Calculated properties

* Si0.5Ge0.5(100)-(2×1):H (one H per dimer atom), etch step (*Ge)(*Si)(*SiH)GeH + H(g) → (*Ge)(*SiH)GeH2 + *Si• (H• breaking the Ge-Si back bond, from the Ge side), at a site with one Ge that starts bonded to H at 1.54, Si at 2.40, Si at 2.46 and Ge at 2.44 Å, whose 2.40 Å bond breaks, 1.22 nm² cell: rev-vdW-DF2//r2SCAN+rVV10 (remark: not checked against measurements; one random arrangement of the alloy) reaction energy from separated reactants to product -1.00 eV
* beta-Ga2O3 in C2/m, Gd on Ga's site, octahedral Ga site, neutral, 1e20 defects/cm³: HSE06 (partly with r2SCAN force constants) + T-matrix and Boltzmann transport (remark: the same calculation in r2SCAN missed its lab check) mean phonon-defect scattering rate at 1.5 THz (force-constant perturbation only) 2.0 ns⁻¹, mean phonon-defect scattering rate at 2 THz (force-constant perturbation only) 12 ns⁻¹, mean phonon-defect scattering rate at 3 THz (force-constant perturbation only) 70 ns⁻¹, mean phonon-defect scattering rate at 4 THz (force-constant perturbation only) 75 ns⁻¹, mean phonon-defect scattering rate at 6 THz (force-constant perturbation only) 52 ns⁻¹
* surface step H2O2* + Cl* → OOH* + HCl* on an Rh(111) slab carrying 6.0 preadsorbed Cl atoms per nm², cell cross-section 1.01 nm^2: r2SCAN+rVV10//rev-vdW-DF2 (remark: the same calculation in rev-vdW-DF2 missed its lab check on clean surfaces' barriers; only an estimate, as no saddle converged; the slab's lower magnetic state isn't used; the clean surface's value is doubtful; the top lies below the separated reactants or products) ΔΔE_TS (covered − clean, each vs. gas phase) 0.33 eV
* I2 on Al-terminated ZrAl3(110) with the ZrAl₃-type (D0₂₃) structure: RPBE//rev-vdW-DF2 (remark: the same calculation in rev-vdW-DF2 missed its lab check on binding energies; some starts fell apart, so it may be short-lived) ΔG_ads (harmonic approximation, 200 °C, 10 Pa) 0.06 eV, ΔG_ads (harmonic approximation, 300 °C, 10 Pa) 0.29 eV, ΔG_ads (harmonic approximation, 400 °C, 10 Pa) 0.52 eV
* Si(100)-(2×1):H,OH with one of each on every dimer and all OH along the same edge of the row, O atom (in O2S; bonded to S, and to Si of the surface; one of 2 alike) of reacted SO2 (inserted into a surface Si-Si bond), 0.85 nm⁻² coverage: r2SCAN ΔSCF on r2SCAN+rVV10 geometries (remark: its lab check passed, but had no case like this; the surface is metastable, as it has a lower form; other products may be lower) EB(O 1s) (adsorbate-free surface E_vac = 0, calibrated to one experimental line) 536.64 eV
* indium zinc oxide (amorphous, 1 In per 3 Zn), Zn atom (bonded to 4 O; 3.97 Å from the defect) at interstitial H (charge -1; as H on metal; nearest metals Zn at 1.6 Å, Zn at 1.7 Å, Zn at 2.7 Å, In at 2.9 Å and Zn at 3.2 Å): DFT (r2SCAN) (remark: not checked against measurements; a learned potential made the glass; usually not the lowest form at this charge; includes a lasting rearrangement of the glass; without the cell's charged background, about 0.2 eV higher per unit of positive charge; with the core hole its sign may differ) initial-state Zn 1s core-level binding energy shift relative to the Zn average in the defect-free film -0.21 eV, initial-state Zn 1s core-level shift (CLS) from the same atom's binding energy in the pristine structure -0.03 eV
* a single Al adatom at a B step (with a triangular microfacet), with Zn in every second site of its edge, of Al(111): DFT-PBEsol (remark: the same calculation in r2SCAN+rVV10 missed its lab check on metal adatoms; the adatom is metastable, as it's lower once it enters or rearranges the surface; the added element's arrangement is assumed) E_ads at the step foot (vs. free atom, negative = bound) -3.485 eV
* the reaction HCOOH* → CHOH* + O* on Ir(211) precovered with 12.8 F per nm², 1.09 nm² cell: r2SCAN+rVV10//rev-vdW-DF2 (remark: not checked against measurements; the layer rearranges into a higher form than its reference, and a lower one may exist) ΔEr (each adsorbed species calculated separately) 0.87 eV
* gaseous Ga(SiCl3)Cl2, name: dichloro(trichlorosilyl)gallium: G0W0@ωB97X-D3(BJ)//ωB97X-D3(BJ) ionization energy of occupied level 1, counted from the highest, degenerate levels grouped 10.8 eV
* vacancy-compensated La-doped Pca2₁ HfO2 (La on 12.5% of cation sites, vacancies on 3.12% of O sites) with the dopants filling adjacent cation planes normal to b in turn, polarization flipped uniformly in a stress-free Hf28La4O62 cell, Pbcm route with oxygen moving to the other side of the cation planes: DFT (r2SCAN) (remark: not checked against measurements; includes an atom's hop to another site) polarization reversal barrier 141.5 meV per formula unit, ΔE(reversed − initial), same dopant site occupancy 10.3 meV per formula unit, switched charge density along c divided by two (Ps) 67.0 μC cm⁻²
* Ru(cod)(CO)3 adsorbed on Ru(0001) precovered with 7.5 CO per nm², 1.59 nm² cell, cod: 1,5-cyclooctadiene: rev-vdW-DF2 (remark: a ligand is bound by another atom than usual) net Bader charge of the adsorbate -0.59 e, adsorption-induced work function change -0.87 eV, maximum harmonic vibrational wavenumber of the adsorbate 3065 cm⁻¹
* one phosphorus atom on suspended defect-free monolayer 1H-WSe2: rev-vdW-DF2 on r2SCAN+rVV10 geometries (remark: r2SCAN+rVV10 missed the one such barrier measured; bonds of the sheet break open; partly strain, at r2SCAN+rVV10's lattice constant) transition-state energy for permeation relative to the free atom 1.35 eV